Calculated properties

Sn-substituted Ru(0001) with 25% Sn in the first atomic layer / GGA-PBEsol (remark: the added element's arrangement is assumed) / d-band centre of top-layer Ru relative to the Fermi level -1.47 eV